Computed values

In3Pt deposited on amorphous hafnium silicate by r²SCAN (remark: a learned potential made the glass) -> workfunction of the detached gate metal 3.954 eV, rigid work of separation 0.447 J/m²